Q: What does PBEsol + Boltzmann transport with a constant mean free path give for Pd$_{4}$La$_{3}$ (R$\bar{3}$) (r2SCAN structure) (remark: not checked against measurements)?
A: The orbital contribution to the transverse MR ratio (3-axis avg., B·λ = 100 T·nm) is 3.7 %, the orbital contribution to the transverse MR ratio (3-axis avg., B·λ = 1000 T·nm) is 94 %, the longitudinal orbital MR ratio [ρ(B) − ρ(0)]/ρ(0) at Bℓ = 100 T nm, three-axis mean is 2.0 % and the longitudinal orbital MR ratio [ρ(B) − ρ(0)]/ρ(0) at Bℓ = 1000 T nm, three-axis mean is 39 %.

Task: estimate the HSE06 + Boltzmann transport with a constant mean free path result for Pd$_{3}$As (I$\bar{4}$) (r2SCAN structure) (remark: not checked against measurements).
Answer: orbital contribution to the transverse MR ratio (3-axis avg., B·λ = 100 T·nm) 2.7 %, orbital contribution to the transverse MR ratio (3-axis avg., B·λ = 1000 T·nm) 86 %, longitudinal orbital MR ratio [ρ(B) − ρ(0)]/ρ(0) at Bℓ = 100 T nm, three-axis mean 1.1 % and longitudinal orbital MR ratio [ρ(B) − ρ(0)]/ρ(0) at Bℓ = 1000 T nm, three-axis mean 25 %

Q: What does HSE06 + Boltzmann transport with a constant mean free path give for PdNiP (P$\bar{6}$2m) (r2SCAN structure) (remark: not checked against measurements)?
A: The orbital contribution to the transverse MR ratio (3-axis avg., B·λ = 100 T·nm) is 1.3 %, the orbital contribution to the transverse MR ratio (3-axis avg., B·λ = 1000 T·nm) is 35 %, the longitudinal orbital MR ratio [ρ(B) − ρ(0)]/ρ(0) at Bℓ = 100 T nm, three-axis mean is 0.69 % and the longitudinal orbital MR ratio [ρ(B) − ρ(0)]/ρ(0) at Bℓ = 1000 T nm, three-axis mean is 18 %.

Q: What does r2SCAN + SOC + Boltzmann transport with a constant mean free path give for NiBa$_{2}$Si$_{3}$ (P$\bar{6}$2m) (r2SCAN structure) (remark: not checked against measurements)?
A: The orbital contribution to the transverse MR ratio (3-axis avg., B·λ = 100 T·nm) is 2.7 %, the orbital contribution to the transverse MR ratio (3-axis avg., B·λ = 1000 T·nm) is 98 %, the longitudinal orbital MR ratio [ρ(B) − ρ(0)]/ρ(0) at Bℓ = 100 T nm, three-axis mean is 1.1 % and the longitudinal orbital MR ratio [ρ(B) − ρ(0)]/ρ(0) at Bℓ = 1000 T nm, three-axis mean is 29 %.

Task: estimate the r2SCAN + Boltzmann transport with a constant mean free path result for Pt$_{5}$Ca (P6/mmm) (r2SCAN structure) (remark: not checked against measurements).
Answer: orbital contribution to the transverse MR ratio (3-axis avg., B·λ = 100 T·nm) 2.5 %, orbital contribution to the transverse MR ratio (3-axis avg., B·λ = 1000 T·nm) 51 %, longitudinal orbital MR ratio [ρ(B) − ρ(0)]/ρ(0) at Bℓ = 100 T nm, three-axis mean 0.92 % and longitudinal orbital MR ratio [ρ(B) − ρ(0)]/ρ(0) at Bℓ = 1000 T nm, three-axis mean 13 %

Task: estimate the PBEsol + Boltzmann transport with a constant mean free path result for GaNi$_{2}$Mg$_{3}$ (Fd$\bar{3}$m) (r2SCAN structure) (remark: not checked against measurements).
Answer: orbital contribution to the transverse MR ratio (3-axis avg., B·λ = 100 T·nm) 7.0 %, orbital contribution to the transverse MR ratio (3-axis avg., B·λ = 1000 T·nm) 99 %, longitudinal orbital MR ratio [ρ(B) − ρ(0)]/ρ(0) at Bℓ = 100 T nm, three-axis mean 4.1 % and longitudinal orbital MR ratio [ρ(B) − ρ(0)]/ρ(0) at Bℓ = 1000 T nm, three-axis mean 40 %

Task: estimate the PBEsol + Boltzmann transport with a constant mean free path result for filled skutterudite Ru$_{4}$BaSb$_{12}$ (r2SCAN structure) (remark: not checked against measurements).
Answer: orbital contribution to the transverse MR ratio (3-axis avg., B·λ = 100 T·nm) 4.3 %, orbital contribution to the transverse MR ratio (3-axis avg., B·λ = 1000 T·nm) 86 %, longitudinal orbital MR ratio [ρ(B) − ρ(0)]/ρ(0) at Bℓ = 100 T nm, three-axis mean 1.5 % and longitudinal orbital MR ratio [ρ(B) − ρ(0)]/ρ(0) at Bℓ = 1000 T nm, three-axis mean 19 %

Task: estimate the HSE06 + Boltzmann transport with a constant mean free path result for PtLaSi$_{2}$ (Cmcm) (r2SCAN structure, axes c < a < b) (remark: not checked against measurements).
Answer: orbital contribution to the transverse MR ratio (3-axis avg., B·λ = 100 T·nm) 2.1 %, orbital contribution to the transverse MR ratio (3-axis avg., B·λ = 1000 T·nm) 44 %, longitudinal orbital MR ratio [ρ(B) − ρ(0)]/ρ(0) at Bℓ = 100 T nm, three-axis mean 0.84 % and longitudinal orbital MR ratio [ρ(B) − ρ(0)]/ρ(0) at Bℓ = 1000 T nm, three-axis mean 14 %

Task: estimate the HSE06 + Boltzmann transport with a constant mean free path result for ScZn12 (I4/mmm) (r2SCAN structure) (remark: not checked against measurements).
Answer: orbital contribution to the transverse MR ratio (3-axis avg., B·λ = 100 T·nm) 3.0 %, orbital contribution to the transverse MR ratio (3-axis avg., B·λ = 1000 T·nm) 73 %, longitudinal orbital MR ratio [ρ(B) − ρ(0)]/ρ(0) at Bℓ = 100 T nm, three-axis mean 1.9 % and longitudinal orbital MR ratio [ρ(B) − ρ(0)]/ρ(0) at Bℓ = 1000 T nm, three-axis mean 31 %

Q: What does LAK + Boltzmann transport with a constant mean free path give for CaAuSn (Imm2) (r2SCAN structure, axes a < b < c) (remark: not checked against measurements)?
A: The orbital contribution to the transverse MR ratio (3-axis avg., B·λ = 100 T·nm) is 1.1 %, the orbital contribution to the transverse MR ratio (3-axis avg., B·λ = 1000 T·nm) is 37 %, the longitudinal orbital MR ratio [ρ(B) − ρ(0)]/ρ(0) at Bℓ = 100 T nm, three-axis mean is 0.30 % and the longitudinal orbital MR ratio [ρ(B) − ρ(0)]/ρ(0) at Bℓ = 1000 T nm, three-axis mean is 6.2 %.

Q: What does PBEsol + Boltzmann transport with a constant mean free path give for MoP (P$\bar{6}$m2) (r2SCAN structure) (remark: not checked against measurements)?
A: The orbital contribution to the transverse MR ratio (3-axis avg., B·λ = 100 T·nm) is 0.17 %, the orbital contribution to the transverse MR ratio (3-axis avg., B·λ = 1000 T·nm) is 8.2 %, the longitudinal orbital MR ratio [ρ(B) − ρ(0)]/ρ(0) at Bℓ = 100 T nm, three-axis mean is 0.054 % and the longitudinal orbital MR ratio [ρ(B) − ρ(0)]/ρ(0) at Bℓ = 1000 T nm, three-axis mean is 3.2 %.

Q: What does r2SCAN + Boltzmann transport with a constant mean free path give for HfNiAl (P-62m) (r2SCAN structure) (remark: not checked against measurements)?
A: The orbital contribution to the transverse MR ratio (3-axis avg., B·λ = 100 T·nm) is 1.2 %, the orbital contribution to the transverse MR ratio (3-axis avg., B·λ = 1000 T·nm) is 41 %, the longitudinal orbital MR ratio [ρ(B) − ρ(0)]/ρ(0) at Bℓ = 100 T nm, three-axis mean is 0.48 % and the longitudinal orbital MR ratio [ρ(B) − ρ(0)]/ρ(0) at Bℓ = 1000 T nm, three-axis mean is 12 %.

Q: What does HSE06 + Boltzmann transport with a constant mean free path give for LuPd3 (Pm-3m) (r2SCAN structure) (remark: not checked against measurements)?
A: The orbital contribution to the transverse MR ratio (3-axis avg., B·λ = 100 T·nm) is 0.21 %, the orbital contribution to the transverse MR ratio (3-axis avg., B·λ = 1000 T·nm) is 14 %, the longitudinal orbital MR ratio [ρ(B) − ρ(0)]/ρ(0) at Bℓ = 100 T nm, three-axis mean is 0.18 % and the longitudinal orbital MR ratio [ρ(B) − ρ(0)]/ρ(0) at Bℓ = 1000 T nm, three-axis mean is 10 %.

Q: What does LAK + Boltzmann transport with a constant mean free path give for NiYP (P6$_{3}$/mmc) (r2SCAN structure) (remark: not checked against measurements)?
A: The orbital contribution to the transverse MR ratio (3-axis avg., B·λ = 100 T·nm) is 0.33 %, the orbital contribution to the transverse MR ratio (3-axis avg., B·λ = 1000 T·nm) is 12 %, the longitudinal orbital MR ratio [ρ(B) − ρ(0)]/ρ(0) at Bℓ = 100 T nm, three-axis mean is 0.11 % and the longitudinal orbital MR ratio [ρ(B) − ρ(0)]/ρ(0) at Bℓ = 1000 T nm, three-axis mean is 3.9 %.

Q: What does PBEsol + Boltzmann transport with a constant mean free path give for theta-Ni$_{2}$Si (P6$_{3}$/mmc) (r2SCAN structure) (remark: not checked against measurements; the lattice has imaginary phonons at 295 K in one or more functionals)?
A: The orbital contribution to the transverse MR ratio (3-axis avg., B·λ = 100 T·nm) is 0.70 %, the orbital contribution to the transverse MR ratio (3-axis avg., B·λ = 1000 T·nm) is 19 %, the longitudinal orbital MR ratio [ρ(B) − ρ(0)]/ρ(0) at Bℓ = 100 T nm, three-axis mean is 0.39 % and the longitudinal orbital MR ratio [ρ(B) − ρ(0)]/ρ(0) at Bℓ = 1000 T nm, three-axis mean is 10 %.

Q: What does PBEsol + Boltzmann transport with a constant mean free path give for Ni2GeP (Pbcm) (r2SCAN structure, axes c < b < a) (remark: not checked against measurements)?
A: The orbital contribution to the transverse MR ratio (3-axis avg., B·λ = 100 T·nm) is 4.8 %, the orbital contribution to the transverse MR ratio (3-axis avg., B·λ = 1000 T·nm) is 84 %, the longitudinal orbital MR ratio [ρ(B) − ρ(0)]/ρ(0) at Bℓ = 100 T nm, three-axis mean is 2.7 % and the longitudinal orbital MR ratio [ρ(B) − ρ(0)]/ρ(0) at Bℓ = 1000 T nm, three-axis mean is 32 %.